Compound; Space group; Theory; Static index of refraction (electronic only); Electronic part of the relative permittivity (εel); Optical constant n at 589 nm; Static electronic birefringence; Birefringence at 589 nm; Abbe value
KNp(AsO4)2; C2/m, monoclinic; r2SCAN shifted to the HSE06 gap; 1.79; 3.20; 1.85; 0.084; 0.090; 15